Crystal  Space group  System  Functional  Result
NbCuSe2  P63mc  -  PBEsol+DMFT  max. long-lived d moment (PM state) 0.000 μB; largest equal-time local magnetic moment of any d shell 1.703 μB
cobalt palladium arsenide CoPdAs6  C2/m, monoclinic  (110) slab, 8.9 Å film  PBEsol+DMFT  max. long-lived d moment (PM state) 0.105 μB; largest equal-time local magnetic moment of any d shell 1.359 μB; quasiparticle mass enhancement 1.108
intermetallic MnPdNi4  F-43m, cubic  -  PBEsol+DMFT  max. long-lived d moment (PM state) 3.794 μB; largest equal-time local magnetic moment of any d shell 3.906 μB
inverse Heusler Fe2CoGe  -  Ni-for-Fe substitution (next to 4 Co and 4 Fe), 1 in 16  PBEsol+DMFT  max. long-lived d moment (PM state) 2.484 μB; largest equal-time local magnetic moment of any d shell 2.704 μB
Co4PtNi  Pmm2  (110) surface, 4.1 Å film  PBEsol+DMFT  max. long-lived d moment (PM state) 1.245 μB; largest equal-time local magnetic moment of any d shell 1.779 μB; quasiparticle mass enhancement 2.781
AlB2-type MnB2  -  Cd-for-Mn substitution, 1 in 8  PBEsol+DMFT  max. long-lived d moment (PM state) 2.576 μB; largest equal-time local magnetic moment of any d shell 3.025 μB
Sr2Ni2As2N  C2/m, monoclinic  -  PBEsol+DMFT  max. long-lived d moment (PM state) 0.090 μB; largest equal-time local magnetic moment of any d shell 1.083 μB
vanadium tungsten nitride VWN2  P3m1, trigonal  -  PBEsol+DMFT  max. long-lived d moment (PM state) 0.182 μB; largest equal-time local magnetic moment of any d shell 1.738 μB
L12-ordered CrPt3  -  Bi-for-Cr substitution, 1 in 8  PBEsol+DMFT  max. long-lived d moment (PM state) 3.662 μB; largest equal-time local magnetic moment of any d shell 3.872 μB
La2Cr2CSi2 (100)  I4/mmm, tetragonal  6.0 Å film  PBEsol+DMFT  max. long-lived d moment (PM state) 1.899 μB; largest equal-time local magnetic moment of any d shell 2.646 μB
Ca2CoC2N2  C2/c, monoclinic  -  PBEsol+DMFT  max. long-lived d moment (PM state) 0.114 μB; largest equal-time local magnetic moment of any d shell 1.311 μB
intermetallic YMn2Ga4  I4/mmm, tetragonal  -  PBEsol+DMFT  max. long-lived d moment (PM state) 2.822 μB; largest equal-time local magnetic moment of any d shell 3.194 μB